cubic K<sub>2</sub>BiPaO<sub>6</sub> (space group P23); DFT-r2SCAN; net magnetic moment 0.00 μB per atom
rhombohedral Ag<sub>32</sub>Po(SO<sub>4</sub>)<sub>8</sub>Te<sub>7</sub> (space group R3); r²SCANh; net magnetic moment 0.00 μB per atom